* α-Ga2O3 in R-3c, Pt on Ga's site: DFT-r2SCAN (remark: this charge state isn't settled) Bader charge of the Pt atom (defect charge +3) 1.91 e
* gaseous ZrCpCl3, name: trichloro(cyclopentadienyl)zirconium: r2SCAN-D4//ωB97X-D3(BJ) (remark: not checked against measurements) vertical ionization energy 9.40 eV, adiabatic ionization energy 9.05 eV, vertical electron affinity 0.56 eV, adiabatic electron affinity 1.09 eV, anion vertical detachment energy 1.44 eV
* Si in Fd-3m, under a constant hydrostatic pressure of 4 GPa, in tension along [100], other stresses relaxed, stress and strain counted from the hydrostatic state: DFT-r2SCAN transverse strain (along [010], at 30% tensile strain) -8.7 %
* zero-bias (short-circuit) capacitor with Ru(0001) contacts on both sides of a P21/c Hf0.5Zr0.5O2(001) layer, 8 cation planes thick, ordered alloy, clamped to the polar phase's lattice, twofold axis a along the polar phase's long axis, hcp Ru strained to fit the film, abrupt single-domain model, at the wider of its two interfaces: r2SCAN+rVV10 (remark: not checked against measurements; the electrode is strained by up to 5.9%) areal density of contacts from the film's Zr to the electrode's Ru 11.4 per nm², shortest length of contacts from the film's Zr to the electrode's Ru 3.02 Å, mean length of contacts from the film's Zr to the electrode's Ru 3.37 Å
* amorphous HfO2 with 6.7 OH per nm², surface O atom (bonded to Hf, and to Zr of the adsorbate; accepting an H bond from O; 1.3 Å below the adsorbate-free surface's top heavy atom) beside intact adsorbed ZrCl4, coverage 0.84 per nm²: r2SCAN+rVV10 (remark: one small patch, and a learned potential made the glass; a bond of the surface opens) bond length O-Hf 2.08 Å, bond length O-Zr (to the adsorbate) 1.94 Å, hydrogen-bond length from H to its acceptor (accepted from O) 1.80 Å
* cubic Y2O3 in Ia-3, #206, substitutional germanium impurity at the yttrium site, q = +1, 6-fold coordinated Y site, host Y–O bond lengths 2.25–2.33 Å: DFT-r2SCAN Bader charge of O (mean over 4 atoms 1.8 Å from the defect's centre) -1.40 e, Bader charge of O (mean over 2 atoms 2.8 Å from the defect's centre) -1.43 e, Bader charge of Y (mean over 2 atoms 3.6 Å from the defect's centre) 2.20 e, Bader charge of Y (mean over 4 atoms 3.7 Å from the defect's centre) 2.21 e, Bader charge of Y (mean over 4 atoms 3.8 Å from the defect's centre) 2.21 e, Bader charge of Y (mean over 2 atoms 4.0 Å from the defect's centre) 2.20 e
* underdense amorphous InGaZnO4 of density 5.24 g/cm³, O atom (bonded to 1 In and 2 Ga; 2.87 Å from the defect) at an O vacancy holding two H (charge 0; as two H on metals; the missing O was bonded to 2 In and 1 Ga; nearest metals Ga at 1.8 Å, In at 2.3 Å, In at 2.4 Å, Ga at 3.2 Å and Ga at 3.4 Å): DFT-r2SCAN (remark: such values missed their lab check; a learned potential made the glass) quadrupole coupling C_Q of ¹⁷O 5.14 MHz, field-gradient asymmetry η 0.66
* hydrogenated amorphous SiC with 42 atomic percent hydrogen (simulated as Si40C44H60), one Kr atom, bottleneck of one cell, d(center–nearest atom) = 1.53 Å in the unperturbed host, guest–host d_min = 2.46 Å for Kr···H: r2SCAN on r2SCAN+rVV10 geometries (remark: not checked against measurements; the glass is a bond-switching model) barrier to permeation (highest point of the easiest path through the glass, relative to the free gas) 1.95 eV, barrier to diffusion (highest point of the easiest path through the glass, relative to the lowest site) 1.74 eV